Calculated properties

KSnSb (space group P6$_{3}$mc), (0001) facet by r2SCAN+rVV10 -> surface energy 0.45 J/m²
GdLu$_{3}$S$_{6}$ (space group P2$_{1}$/m) by r2SCAN (remark: the magnetic order is undecided) -> largest atomic moment 6.99 μB, magnetisation 0.37 T, lead of parallel spins over the best other order 0.0 meV per magnetic atom
YZr4N4 (space group I4/m), (310) surface by BEEF-vdW, on RPBE's structures -> adsorption energy of H by BEEF-vdW -0.66 eV
rock salt lanthanum monotelluride (space group Fm$\bar{3}$m) by LDA -> surface energy of the lowest termination of the easiest face 0.55 J/m², work function of the lowest termination of the easiest face 3.15 eV
BaCu$_{2}$O$_{2}$ (space group I4$_{1}$/amd) by rev-vdW-DF2 -> computed band gap 1.46 eV
BaZnBiAs (space group I4/mmm), (103) surface by r2SCAN -> surface energy 0.47 J/m²
Nb2WB2 (space group P4/mbm) by r2SCAN -> bulk modulus 286 GPa
SnGeO$_{4}$ (space group P$\bar{4}$2$_{1}$m) by r2SCAN -> net magnetic moment 0.00 μB per atom